Ge2Si (space group C2/m), -0.5% biaxial strain in the (001) plane by Tersoff (force field) -> strain energy E_s 0.584 meV per atom, ⟨σ_∥⟩ (tension positive) -0.869 GPa
In (space group Im-3m), -2% uniaxial strain along [111] by SevenNet-l3i5 (machine-learned potential) -> strain energy E_s -0.073 meV per atom, σ_uniaxial (tensile > 0) 0.036 GPa
half-Heusler TiCoAs, shear strain of +4.5% between the [001] and [110] directions by r²SCAN -> strain energy E_s 9.310 meV per atom, τ 4.588 GPa
trigonal TiMoS2Se2 (space group P3m1, trigonal), -1.5% uniaxial deformation along [1-100], cell otherwise fixed by PBE+D3(BJ) -> strain energy E_s 2.416 meV per atom, σ_uniaxial (tensile > 0) -2.530 GPa
CdZn4Se5 (space group I-4m2), +0.8% uniaxial strain along [110] by GGA-PBE -> strain energy E_s 0.168 meV per atom, σ_uniaxial (tensile > 0) 0.336 GPa
cubic aluminium arsenide, ε_biax = -2% in the (001) plane by GFN1-xTB (tight binding) -> strain energy E_s 4.603 meV per atom, ⟨σ_∥⟩ (tension positive) -1.743 GPa
rhombohedral ordered Sn0.5Ge0.5Se (space group R-3m, rhombohedral), +3.6% uniaxial deformation along [11-20], cell otherwise fixed by GGA-PBEsol -> strain energy E_s 9.889 meV per atom, σ_uniaxial (tensile > 0) 3.554 GPa
trigonal Al3NP2 (space group P3m1, trigonal), ε_biax = +1.5% in the (0001) plane by r²SCAN -> strain energy E_s 5.000 meV per atom, ⟨σ_∥⟩ (tension positive) 3.153 GPa
TiVO4 (space group I-4m2), +0.75% biaxial strain in the (001) plane by MACE-MPA-0 (machine-learned potential) -> strain energy E_s 0.896 meV per atom, ⟨σ_∥⟩ (tension positive) 1.630 GPa
orthorhombic CsInCl2 (space group Cmcm, orthorhombic), shear strain of +1.5% between the [100] and [001] directions by PET-MAD-S 1.6 (machine-learned potential) -> strain energy E_s 0.090 meV per atom, τ 0.043 GPa
cuprite red copper oxide, shear strain of +2.25% between the [001] and [110] directions by revPBE -> strain energy E_s 0.224 meV per atom, τ 0.103 GPa
Mo4SSe7 (space group P3m1), -1.5% biaxial strain in the (0001) plane by PET-OMat-S+D3(BJ) (machine-learned potential) -> strain energy E_s 6.014 meV per atom, ⟨σ_∥⟩ (tension positive) -3.381 GPa